DFT results

[r2SCAN+U] rhombohedral Li2CdCoF6 (space group R3): 300 K effective density of valence-band states N_V = 3.7e+21 cm^-3, energy offset ΔE to the next same-spin valence band = 0.00 eV, separation of the valence-band edges of the two spin channels = 0.85 eV
[r2SCAN+rVV10] triclinic C14H15AlBCl4NO2 (space group P-1): mean Cl Bader volume = 35.5 Å^3
[r2SCAN+rVV10 shifted to the HSE06 gap] triclinic C3H14F5N (space group P-1): RI (long-wavelength limit) = 1.40, high-frequency dielectric constant ε_∞ = 1.97, index of refraction at 589 nm = 1.41, optical anisotropy Δn in the long-wavelength limit = 0.033, optical birefringence at 589 nm = 0.034, Abbe coefficient = 100
[r2SCAN+rVV10] BiSbSeBr (space group R-3m): occupied Sb 5p band centre relative to the VBM = -2.18 eV, selenium 4p occupation number per atom = 4.5, occupied Se 4p band centre relative to the VBM = -3.23 eV, bromine 4p occupation number per atom = 5.4, occupied Br 4p band centre relative to the VBM = -3.62 eV